Al1 N3 Sc1 Y1 (Imm2, No. 44)
functional: GGA-PBEsol
directional harmonic mean hole mass ⟨1/m$_{h}$*⟩⁻¹: 0.417 mₑ